Simulation summary

Within r²SCAN+D3(BJ), In4TeSeS2 (space group R3m) is found to have a hole effective mass (harmonic mean over directions) of 0.347 m₀. Within DFT (PBEsol), Ti4C3N (space group P4/mmm) (remark: doubtful: two programs disagree under PBEsol) is found to have an elastic constant C11 of 534.2 GPa and an elastic constant C33 of 561.6 GPa. ordered K2.5Rb0.5Au2Br0.5Cl0.5 (space group #44) was studied in DFT (r2SCAN), where its atomic volume equals 31 Å^3/atom. SrPt3Ag2 (space group P6/mmm) was studied in DFT (PBEsol), where its basal-plane resistivity due to electron-phonon scattering at room temperature equals 16.34 micro-ohm cm, its c-axis resistivity due to electron-phonon scattering at room temperature equals 13.85 micro-ohm cm, its electron-phonon coupling constant λ equals 0.266 and its electron mean free path λ (300 K) equals 13.47 nm.